Simulation summary

- UBaTe4 (C2/m, No. 12): r²SCAN+rVV10 J_s 0.13 T, spin polarization at the Fermi level 83 %
- Na3Np2PuSe6 (C2/m): r²SCAN+rVV10 J_s 0.48 T
- In3ZnRh3 (R-3m, No. 166): DFT-r2SCAN J_s 0.048 T, spin polarization at the Fermi level 22 %
- TiPaCrO6 (P-31c, No. 163): r²SCAN+U J_s 0.34 T
- Ti4Ce3LaO12 (Pm, No. 6): r²SCAN+U J_s 0.33 T
- InCe3Rb4Se8 (R-3m, No. 166): r²SCAN+rVV10 J_s 0.066 T, spin polarization at the Fermi level 85 %
- Pu4YO10 (I4/m, No. 87): r²SCAN+U J_s 0.90 T, spin polarization at the Fermi level 100 %
- Ba2CrS4 (Pnma): r²SCAN+rVV10 J_s 0.13 T
- Eu2Si5N8 (Pmn2_1, No. 31): DFT-r2SCAN J_s 0.90 T
- CsPuAs2O8 (P-3, No. 147): DFT-r2SCAN J_s 0.16 T
- cubic RuSrO3: DFT-r2SCAN J_s 0.40 T, spin polarization at the Fermi level -66 % [measured: RuSrO3 (orthorhombic, Pnma): saturation magnetisation = 0.25 T (0 K)]
- PuKCl5 (C2/c, No. 15): r²SCAN+U J_s 0.19 T
- RuKCs2Cl6 (Fm-3m, No. 225): r²SCAN+rVV10 J_s 0.039 T
- KV2S3 (Cmcm): DFT-r2SCAN J_s 0.091 T, spin polarization at the Fermi level -78 %
- U2PtS4 (Fdd2, No. 43): DFT-r2SCAN J_s 0.31 T
- Y6SnSi2 (Immm): DFT-r2SCAN J_s 0.009 T, spin polarization at the Fermi level -9 %
- PuUK2S6 (P2_1/c, No. 14): r²SCAN+rVV10 J_s 0.18 T
- Fe3Mn3Ge2 (P-6m2, No. 187): DFT-r2SCAN J_s 1.19 T, spin polarization at the Fermi level -27 %
- RuCr4V5 (P4/mmm, No. 123): DFT-r2SCAN J_s 0.18 T, spin polarization at the Fermi level -63 %
- VBi3Tl3S8 (R-3m, No. 166): r²SCAN+rVV10 J_s 0.029 T, spin polarization at the Fermi level 100 %
- CoMnTi4 (P4/mmm, No. 123): DFT-r2SCAN J_s 0.49 T, spin polarization at the Fermi level -15 %
- V2PaYO8 (I-4m2, No. 119): DFT-r2SCAN J_s 0.14 T
- CeBaNaCl6 (P-31c, No. 163): r²SCAN+U J_s 0.040 T
- WCeCa2O6 (R-3, No. 148): r²SCAN+U J_s 0.17 T